Calculated properties

CH3C(CH3)N adsorbed on W(110) by rev-vdW-DF2 => minimum adsorbate–surface C–W distance 2.28 Å, minimum adsorbate–surface N–W distance 2.07 Å, maximum C-C bond length within the adsorbate 1.52 Å, carbon–nitrogen bond length in the adsorbate 1.41 Å